Calculated properties

compound; symmetry; case; method; nearest-neighbor Mn–C distance (4 C atoms) [angstrom]; Mn–C stretching force constant for the 4 nearest C neighbors [eV/Å²]; nearest-neighbor Mn–Si distance (6 Si atoms) [angstrom]; Mn–Si stretching force constant for the 6 nearest Si neighbors [eV/Å²]
3C-silicon carbide; #216; Mn at an interstitial site (Mn(i)), charge +2, 5 unpaired electrons; DFT-PBEsol; 1.95; 12.2; 2.33; 7.4